r²SCAN gives the (10-11) face of N7Si4SrY (P63mc, no. 186) (outermost layer N, subsurface N, Sr (out of SrSi) and Si and, on the other side, outermost layer Si (out of SrSi), subsurface 4 N) a mean specific surface energy of 2.19 J m⁻² and an average isotropic surface stress (positive = tensile) of 0.4 N/m.
r²SCAN predicts that the (101) face of N5Sc4Ti (I4/mmm, no. 139) (outermost layer N, subsurface Ti and, on the other side, outermost layer Sc, subsurface N, Sc, N, Sc, N and Sc) has a mean specific surface energy of 3.04 J m⁻² and an average isotropic surface stress (positive = tensile) of -0.3 N/m.
r²SCAN gives the (10-10) face of Ni2Sc3Zn3 (P-62m, no. 189) (outermost layer a half layer of ScZn, subsurface Zn) a mean specific surface energy of 1.54 J m⁻² and an average isotropic surface stress (positive = tensile) of 0.7 N/m.
r²SCAN gives the (100) face of Cr4Si7Zr4 (I4/mmm, no. 139) (outermost layer Zr2Si6, subsurface Si and, on the other side, outermost layer Si, subsurface 2 Zr) a mean specific surface energy of 1.97 J m⁻² and an average isotropic surface stress (positive = tensile) of 0.8 N/m.
r2SCAN+rVV10 gives the (001) face of Se4Sn3 (C2/m, no. 12) (outermost layer a half layer of Sn, subsurface Se) a mean specific surface energy of 0.36 J m⁻² and an average isotropic surface stress (positive = tensile) of 0.4 N/m.
r²SCAN predicts that the (101) face of CaIn4Rh (Pmma, no. 51) (outermost layer Ca, subsurface In and, on the other side, outermost layer In, subsurface Ca) has a mean specific surface energy of 0.91 J m⁻² and an average isotropic surface stress (positive = tensile) of 0.8 N/m.
r²SCAN gives the (001) face of O6Rh3Y (Cmmm, no. 65) (outermost layer YRhO4, subsurface Rh2O2 and, on the other side, outermost layer Rh2O2, subsurface YRhO4) a mean specific surface energy of 1.54 J m⁻² and an average isotropic surface stress (positive = tensile) of 0.1 N/m.
r²SCAN predicts that the (11-20) face of IrMg3Pd2Y3 (P-62m, no. 189) (outermost layer a half layer of Mg, subsurface 2 Mg and, on the other side, outermost layer a half layer of Mg, subsurface 2 Y) has a mean specific surface energy of 1.14 J m⁻² and an average isotropic surface stress (positive = tensile) of 1.5 N/m.